1. trigonal HfSrN2O8 (P-3): GGA-PBEsol E_form -1.47 eV/atom
2. Al5N2P2Sb (R3m): HSE (remark: doubtful: it includes the strain energy of another functional's geometry) E_form -0.47 eV/atom
3. rhombohedral BiScPb2O6 (R-3): HSE E_form -1.62 eV/atom
4. monoclinic Cu2AgNi (P2/m): HSE (remark: doubtful: it includes the strain energy of another functional's geometry) E_form 0.19 eV/atom
5. cubic Be3MgSe4 (P-43m): WC E_form -0.85 eV/atom
6. rocksaline WMgN2: RPA@r2SCAN E_form -1.00 eV/atom
7. hexagonal GaTi4C2S (P-6m2): GGA-PBEsol E_form -1.12 eV/atom
8. monoclinic Pb2Zn2Ba3Ge2 (Cm): BEEF-vdW E_form -0.45 eV/atom
9. Au5Zn4Sn (P4/mmm): r²SCAN E_form -0.15 eV/atom
10. cubic Cu7W (Fm-3m): BEEF-vdW E_form 0.35 eV/atom
11. orthorhombic Co2MgCa2 (Immm): BEEF-vdW E_form 0.13 eV/atom
12. tetragonal Zn2Au4MnLi (P4/mmm): GGA-PBEsol (remark: not the ground state) E_form -0.27 eV/atom
13. monoclinic ordered GaSe0.75S0.25 (Cm), Cm chemical order, 50% hetero-pairs: r2SCAN+D3(BJ)-ATM E_form -0.72 eV/atom
14. triclinic CrCa2As3 (P-1): GGA-PBEsol E_form -0.69 eV/atom
15. orthorhombic Al2B4N3As3 (Amm2): HSE06+D3(BJ) (remark: doubtful: it includes the strain energy of another functional's geometry) E_form -0.12 eV/atom
16. trigonal Co7Rh2Ru3 (P3m1): PET-OMat-S (machine-learned potential) E_form 0.09 eV/atom
17. orthorhombic C2H6ISb (Pbca): r2SCAN+D3(BJ)-ATM E_form -0.20 eV/atom
18. cubic Ir2Ta (Fd-3m): MACE-MPA-0 (machine-learned potential) E_form -0.23 eV/atom
19. trigonal NbSeS (P-3m1), P-3m1 chemical order, 12% hetero-pairs: MACE-MPA-0 (machine-learned potential) (remark: doubtful: it includes the strain energy of another functional's geometry) E_form -0.89 eV/atom
20. orthorhombic ordered In0.25Ga0.5Al0.25Sb (Ama2): GGA-PBEsol E_form -0.09 eV/atom
21. orthorhombic AuAsS (Pca2_1): rev-vdW-DF2 E_form -0.12 eV/atom
22. monoclinic Bi2PtPdO8 (P2/m): r²SCAN (remark: doubtful: it includes the strain energy of another functional's geometry) E_form -0.78 eV/atom
23. tetragonal ordered Mg0.5Cd0.5Zn2Rh4Si (I4/mmm): WC (remark: doubtful: it includes the strain energy of another functional's geometry) E_form -0.56 eV/atom
24. orthorhombic BiSr2TlO5 (Immm): HSE E_form -1.74 eV/atom